- native oxide of tungsten, modeled as amorphous WO3 with 4.1 OH per nm², reaction HfCp(NMe2)3 → Hf(C5H5)(NMe2)2* + NMe2* (HfCp(NMe2)3 = (cyclopentadienyl)tris(dimethylamido)hafnium), 1.46 nm² supercell: r²SCAN+rVV10 (remark: one patch of a glass that a learned potential made) Hf-O distance at the transition state (a bond that the reaction forms) 2.09 Å, N-W distance at the transition state (a bond that the reaction forms) 2.09 Å, Hf-N distance at the transition state (a bond that the reaction breaks) 2.75 Å, lower bound on the transition state's imaginary frequency 61 cm-1
- α-cristobalite SiO2(101) with single silanols (one OH per surface Si) at 4.9 per nm², reaction O-Hf(OEt)3* + H2O → O-Hf(OH)(OEt)2* + EtOH (co-reactant's ligand exchange; following O-H* + Hf(OEt)4 → O-Hf(OEt)3* + EtOH; the grafted Hf is bonded to one O and one OH of the surface), 1.63 nm² surface cell: r²SCAN+rVV10 Hf-O distance at the transition state (a bond that the reaction forms) 2.17 Å, H-O distance at the transition state (a bond that the reaction forms, shorter of two) 1.16 Å, H-O distance at the transition state (a bond that the reaction forms, longer of two) 1.44 Å, O-H distance at the transition state (a bond that the reaction breaks, shorter of two) 1.04 Å, O-H distance at the transition state (a bond that the reaction breaks, longer of two) 1.25 Å, Hf-O distance at the transition state (a bond that the reaction breaks) 2.18 Å
- clean copper (111) surface, reaction HfCp(OMe)3 → Hf(C5H5)(OMe)2* + OMe* (HfCp(OMe)3 = (cyclopentadienyl)trimethoxohafnium), 0.88 nm² supercell: r²SCAN+rVV10 (remark: crowded by its periodic images) Hf-O distance at the transition state (a bond that the reaction breaks) 3.19 Å, lower bound on the transition state's imaginary frequency 158 cm-1
- Cu native-oxide surrogate, Cu2O(100) with 5.6 bridging OH per square nanometer, reaction HfCp2Cl2 → Hf(C5H5)2Cl* + Cl* (HfCp2Cl2 = dichlorobis(cyclopentadienyl)hafnium), 1.43 nm² supercell: r²SCAN+rVV10 Hf-O distance at the transition state (a bond that the reaction forms) 2.15 Å, Cl-Cu distance at the transition state (a bond that the reaction forms) 2.59 Å, Hf-Cl distance at the transition state (a bond that the reaction breaks) 3.38 Å, lower bound on the transition state's imaginary frequency 19 cm-1